Calculated properties

[HSE06] lithium copper tantalum selenide LiCu₂TaSe₄ (No. 111), W_Ta center, 1 of 4 replaced: calculated max. energy gap near E_F = 1.062 eV, calculated occupied-unoccupied gap = 0.900 eV, net μ_spin per cell = 1 μB, largest single-site spin moment (m_max) = 0.673 μB
[TASK] Ca2MgO3 (P-3m1): calculated max. energy gap near E_F = 5.646 eV, calculated occupied-unoccupied gap = 5.646 eV
[HSE06] cesium rubidium silver arsenide CsRb₂Ag₃As₂ (No. 166), neutral V_Rb center, supercell size: 32 atoms: calculated max. energy gap near E_F = 1.810 eV, calculated occupied-unoccupied gap = 0.000 eV
[RS-DDH] MgZnSSe (No. 8), P_Se center (next to 4 Zn), 11.1% P-doped: calculated max. energy gap near E_F = 2.298 eV, largest single-site spin moment (m_max) = 0.274 μB